- amorphous Si3N4 with 4.3×10¹⁴ cm⁻² NH2 and 4.3×10¹⁴ cm⁻² NH, bis(ethylcyclopentadienyl)ruthenium adsorbed on a full inhibitor layer of dichlorodimethylsilane (bound by SiMe2Cl2 + H* → SiC2H6Cl* + HCl; 2.6 per nm²), 1.16 nm² of surface per supercell: transition-state theory on rev-vdW-DF2//r2SCAN+rVV10 (remark: not checked against measurements; one patch of a glass that a learned potential made; the slab has a lower form; with estimated vibrations) activation energy for molecular desorption from the Arrhenius equation at 250 °C 0.64 eV, 150 °C rate constant for desorption as the intact molecule, as log10(k/s⁻¹) 10.6, 250 °C rate constant for desorption as the intact molecule, as log10(k/s⁻¹) 12.1, 350 °C rate constant for desorption as the intact molecule, as log10(k/s⁻¹) 13.0
- methylated amorphous SiO2 with 2.8 × 10¹⁴ Si-CH3/cm² and 1.4 × 10¹⁴ OH/cm² (SiOCH model), dichlorodimethylsilane adsorbed, 1.45 nm² of surface per supercell: transition-state theory on ωB97M-V//r2SCAN+rVV10 (remark: not checked against measurements; one patch of a glass that a learned potential made; the slab may have a lower form) activation energy for molecular desorption from the Arrhenius equation at 250 °C 0.53 eV, 150 °C rate constant for desorption as the intact molecule, as log10(k/s⁻¹) 10.1, 250 °C rate constant for desorption as the intact molecule, as log10(k/s⁻¹) 11.3, 350 °C rate constant for desorption as the intact molecule, as log10(k/s⁻¹) 12.1, 450 °C rate constant for desorption as the intact molecule, as log10(k/s⁻¹) 12.6
- clean (100) surface of TiN, MoO2Cl2 adsorbed on a full inhibitor layer of butylamine (bound by BuNH2 → C4H10N* + ½ H2; 5.6 per nm²), 1.78 nm² of surface per supercell: transition-state theory on optB88-vdW//r2SCAN+rVV10 (remark: not checked against measurements; it binds more strongly between the inhibitors; with estimated vibrations) activation energy for molecular desorption from the Arrhenius equation at 400 °C 0.56 eV, 250 °C rate constant for desorption as the intact molecule, as log10(k/s⁻¹) 11.0, 400 °C rate constant for desorption as the intact molecule, as log10(k/s⁻¹) 12.2, 550 °C rate constant for desorption as the intact molecule, as log10(k/s⁻¹) 13.0
- Ru(0001)-(2×2)-O (0.25 ML, hcp sites), (dimethylamino)trimethylsilane adsorbed, 1.01 nm² of surface per supercell: transition-state theory on optB88-vdW//r2SCAN+rVV10 (remark: not checked against measurements) activation energy for molecular desorption from the Arrhenius equation at 250 °C 0.96 eV, 150 °C rate constant for desorption as the intact molecule, as log10(k/s⁻¹) 7.1, 250 °C rate constant for desorption as the intact molecule, as log10(k/s⁻¹) 9.3, 350 °C rate constant for desorption as the intact molecule, as log10(k/s⁻¹) 10.8, 450 °C rate constant for desorption as the intact molecule, as log10(k/s⁻¹) 11.8
- amorphous HfO2 with 6.7×10¹⁴ OH/cm², (cyclopentadienyl)tris(dimethylamido)hafnium adsorbed on a full inhibitor layer of 2,2,6,6-tetramethyl-3,5-heptanedione (enol) (bound by Hthd + OH* → C11H19O2* + H2O; 1.7 per nm²), 1.19 nm² of surface per supercell: transition-state theory on r2SCAN+rVV10 (remark: not checked against measurements; one patch of a glass that a learned potential made; with estimated vibrations) activation energy for molecular desorption from the Arrhenius equation at 250 °C 0.66 eV, log10 of the prefactor of molecular desorption in s⁻¹ at 250 °C 19.1, 150 °C rate constant for desorption as the intact molecule, as log10(k/s⁻¹) 11.2, 250 °C rate constant for desorption as the intact molecule, as log10(k/s⁻¹) 12.7
- AlN(0001) with 3/4 ML NH2 and 1/4 ML NH3 on the top-layer Al atoms, (ethylcyclopentadienyl)(pyrrolyl)ruthenium adsorbed, 1.00 nm² of surface per supercell: transition-state theory on ωB97M-V//r2SCAN+rVV10 (remark: not checked against measurements; the polar slab has an unscreened field) activation energy for molecular desorption from the Arrhenius equation at 250 °C 0.78 eV, 150 °C rate constant for desorption as the intact molecule, as log10(k/s⁻¹) 8.4, 250 °C rate constant for desorption as the intact molecule, as log10(k/s⁻¹) 10.2, 350 °C rate constant for desorption as the intact molecule, as log10(k/s⁻¹) 11.4, 450 °C rate constant for desorption as the intact molecule, as log10(k/s⁻¹) 12.2
- bare tungsten(110), tricarbonyl(trimethylenemethane)ruthenium adsorbed on a full inhibitor layer of (dimethylamino)trimethylsilane (bound by SiMe3(NMe2) → SiC5H14N* + ½ H2; 2.0 per nm²), less one molecule per cell,, 1.48 nm² of surface per supercell: transition-state theory on rev-vdW-DF2//r2SCAN+rVV10 (remark: not checked against measurements; with estimated vibrations) activation energy for molecular desorption from the Arrhenius equation at 250 °C 4.90 eV, 150 °C rate constant for desorption as the intact molecule, as log10(k/s⁻¹) -38.1, 250 °C rate constant for desorption as the intact molecule, as log10(k/s⁻¹) -26.9, 350 °C rate constant for desorption as the intact molecule, as log10(k/s⁻¹) -19.3
- bare Cu(111), tetraisopropoxohafnium adsorbed on a full inhibitor layer of aniline (bound by aniline → C6H6N* + ½ H2; 5.4 per nm²), less one molecule per cell,, 1.48 nm² cell: transition-state theory on r2SCAN+rVV10 (remark: not checked against measurements; with estimated vibrations) activation energy for molecular desorption from the Arrhenius equation at 250 °C 0.76 eV, log10 of the prefactor of molecular desorption in s⁻¹ at 250 °C 19.9, 150 °C rate constant for desorption as the intact molecule, as log10(k/s⁻¹) 10.8, 250 °C rate constant for desorption as the intact molecule, as log10(k/s⁻¹) 12.6
- amorphous Al2O3 with 7.2×10¹⁴ OH/cm², 1-hexene adsorbed, 1.11 nm² of surface per supercell: transition-state theory on optB88-vdW//r2SCAN+rVV10 (remark: not checked against measurements; one patch of a glass that a learned potential made; the slab has a lower form) activation energy for molecular desorption from the Arrhenius equation at 250 °C 0.80 eV, 150 °C rate constant for desorption as the intact molecule, as log10(k/s⁻¹) 7.3, 250 °C rate constant for desorption as the intact molecule, as log10(k/s⁻¹) 9.2, 350 °C rate constant for desorption as the intact molecule, as log10(k/s⁻¹) 10.4, 450 °C rate constant for desorption as the intact molecule, as log10(k/s⁻¹) 11.2
- bare molybdenum(110), MoO2Cl2 adsorbed on a full inhibitor layer of trichloro(propyl)silane (bound by Si(nPr)Cl3 → SiC3H7* + 3 Cl*; 2.0 per nm²), less one molecule per cell,, 1.54 nm² of surface per supercell: transition-state theory on r2SCAN+rVV10 (remark: not checked against measurements; the inhibitors move aside, over an unknown barrier; the reference layer relaxed to a lower form; with estimated vibrations) activation energy for molecular desorption from the Arrhenius equation at 400 °C 4.13 eV, log10 of the prefactor of molecular desorption in s⁻¹ at 400 °C 18.2, 250 °C rate constant for desorption as the intact molecule, as log10(k/s⁻¹) -21.7, 400 °C rate constant for desorption as the intact molecule, as log10(k/s⁻¹) -12.8, 550 °C rate constant for desorption as the intact molecule, as log10(k/s⁻¹) -7.2
- bare platinum(111), (1-ethyl-1,4-cyclohexadiene)(ethylbenzene)ruthenium adsorbed, 1.07 nm² of surface per supercell: transition-state theory on rev-vdW-DF2//r2SCAN+rVV10 (remark: this method missed its lab check on desorption; crowded by its periodic images; its electronic state is in doubt; the adsorbed molecule has a nearly broken bond) activation energy for molecular desorption from the Arrhenius equation at 250 °C 2.89 eV, 150 °C rate constant for desorption as the intact molecule, as log10(k/s⁻¹) -14.1, 250 °C rate constant for desorption as the intact molecule, as log10(k/s⁻¹) -7.5, 350 °C rate constant for desorption as the intact molecule, as log10(k/s⁻¹) -3.0, 450 °C rate constant for desorption as the intact molecule, as log10(k/s⁻¹) 0.2
- pristine Si0.5Ge0.5(100) with tilted dimers in a p(2×2) arrangement, methylsilane adsorbed, 1.22 nm² of surface per supercell: transition-state theory on r2SCAN+rVV10 (remark: not checked against measurements; one random arrangement of the alloy) activation energy for molecular desorption from the Arrhenius equation at 250 °C 0.53 eV, log10 of the prefactor of molecular desorption in s⁻¹ at 250 °C 15.7, 150 °C rate constant for desorption as the intact molecule, as log10(k/s⁻¹) 9.4, 250 °C rate constant for desorption as the intact molecule, as log10(k/s⁻¹) 10.6, 350 °C rate constant for desorption as the intact molecule, as log10(k/s⁻¹) 11.4, 450 °C rate constant for desorption as the intact molecule, as log10(k/s⁻¹) 12.0